Computed values

Calculations on LaPd3Pt2 intermetallic in P6/mmm with DFT-r2SCAN yield a field gradient Vzz (Pt) of -12.3 ×10²¹ V/m² and a field gradient's asymmetry (Pt) of 0.00. With DFT-r2SCAN, we obtain for Cu1 Ga1 Ir1 Mg3 Y3 in P-6 a field gradient Vzz (Ir) of 28.6 ×10²¹ V/m², a field gradient's asymmetry (Ir) of 0.00, a quadrupole coupling size (Ir) of 564 MHz and a highest NQR line (Ir) of 282 MHz. Calculations on CH6Cl5Hg2N3 in C222_1 with r2SCAN+rVV10 yield a field gradient Vzz (Hg) of -47.8 ×10²¹ V/m², a field gradient's asymmetry (Hg) of 0.22, a quadrupole coupling size (Hg) of 448 MHz, a highest NQR line (Hg) of 226 MHz and a field gradient Vzz (C) of 2.98 ×10²¹ V/m². Calculations on Ti3Mo2Au intermetallic in P4/mmm with DFT-r2SCAN yield a field gradient Vzz (Au) of -28.6 ×10²¹ V/m² and a field gradient's asymmetry (Au) of 0.00.